Computed values

Crystal  Case  Functional  Remark  Result
Ru(acac)2(CO)2 adsorbed on Ru(0001) precovered with 7.5 H per nm²  1.59 nm² cell, acac: acetylacetonate  RPBE//rev-vdW-DF2  the same calculation in rev-vdW-DF2 missed its lab check on clean surfaces  surface binding energy of the adsorbate, Eb (negative if bound) 0.77 eV; adsorption energy difference from the bare surface (positive if weaker) 0.24 eV
HCOOH adsorbate on OH/NH-terminated β-Si3N4(0001) (6.0 OH nm⁻², 6.0 NH nm⁻²)  associative (non-dissociative) adsorption at 0.67 nm⁻²  r2SCAN+rVV10  not checked against measurements; the surface is metastable, as it has a lower form  adsorption energy, negative when adsorption is favourable -0.73 eV